Simulation summary

When the (010) surface of CdAs2 in P21/c (8.0 Å film) is calculated with r²SCAN, the conduction band minimum below the vacuum level is 4.31 eV. When the (001) facet of MnSe2O5 in C2/c (slab thickness = 5.1 Å) is calculated with HISS, the conduction band minimum below the vacuum level is 2.02 eV.